DFT results

MgCd3S4 (Pmn21), (010) surface | r²SCAN | valence band maximum below the vacuum level: 6.44 eV
orthorhombic Fe2TiO5 (ferric titanate) (No. 36) | r²SCAN | calculated band gap: 1.79 eV; vs experiment: Fe2TiO5 (Cmcm): band gap 2.2 eV (n-type)